DFT results

LiAlO2 (P41212); r2SCAN; electronic part of the relative permittivity at the r²SCAN level 2.61
Ba$_3$Si$_4$H$_2$ (C2/c), (011) face; r2SCAN; specific surface energy 0.41 J/m^2
W4B4Se11S (P-3m1); TASK; calculated band-gap energy 1.49 eV
Sr2LaO3 (P-3m1); r²SCAN+rVV10, from the optical spectrum; Drude plasma energy ħω_p 3.32 eV
MgIrAl2 (P42/mnm); HSE06; V/N 17.8 Å³/atom
ordered ZnGa$_{0.5}$Al$_{0.5}$ (R3m); r²SCAN+rVV10; V/N 15.3 Å³/atom
KBiO$_2$ (C2/c); r²SCAN+rVV10; shear elastic modulus 21 GPa; elastic modulus (E) 54 GPa
Mg$_7$NiO$_8$ (P4/mmm); r²SCAN+U; heat of formation -2.83 eV/atom
PtCu$_6$Au (Fm-3m); r2SCAN; mass density 12.61 g cm⁻³; formation energy ΔE$_{cp}$ relative to the most competing phases -5 meV atom⁻¹; cohesive energy per atom 4.17 eV/atom; DOS(E$_F$) 0.22 per eV per atom
ZnAl$_3$ZrN$_5$ (R3m), temperature: 300; Boltzmann equation in the hybrid HSE06; average lattice thermal conductivity at 300 K (HSE06) 28.8 W/mK; LTC in the most thermally resistive direction at 300 K from the phonon Boltzmann equation at the HSE06 level 10.06 W/mK; max/min LTC anisotropy at 300 K (DFT-HSE06 + BTE) 3.79; HSE06-BTE average phonon linewidth normalized by frequency at 300 K 1.14 %; wave-like tunneling fraction of κ$_L$ at 300 K from the Boltzmann transport equation with HSE06 0.73 %
CaAs$_2$O$_6$ (P6$_3$/mcm); r2SCAN; electronic part of the relative permittivity at the r²SCAN level 3.33
Li$_6$BeO$_4$ (P6$_3$mc); r2SCAN; V/N 7.6 Å³/atom